| Crystal | System | Functional | Remark | Result |
|---|---|---|---|---|
| amorphous SiO2 with 4.1 OH per 100 Å² of surface | reaction O-H* + Si2H6 → O-SiH3* + SiH4, A = 1.45 nm², P = 10 Pa | transition-state theory on r²SCAN+rVV10 | this method missed its lab check on sticking probabilities; a higher saddle may lie on the way; an unconfirmed saddle; one patch of a glass that a learned potential made; the slab has a lower form; with estimated vibrations | log10 of the first-order pre-exponential factor for reaction of the adsorbed species in s⁻¹ at 250 °C 11.5; log10 k_fwd (k_fwd in s⁻¹, adsorbed reactant) at 250 °C -5.5 |
| bare W(110) | reaction MoO2Cl2 → MoO2Cl2* (between the inhibitors) at a full inhibitor layer of acetylacetone (enol) (bound by Hacac → C5H7O2* + ½ H2; 2.7 per nm²), 1.48 nm² cell, gas at 10 Pa | transition-state theory on r²SCAN+rVV10 | not checked against measurements; from a constrained structure, not a true saddle; the top may be a constrained point on the way into the layer; with estimated vibrations | log10 of the first-order pre-exponential factor for reaction of the adsorbed species in s⁻¹ at 400 °C 12.2; log10 k_fwd (k_fwd in s⁻¹, adsorbed reactant) at 400 °C 9.0 |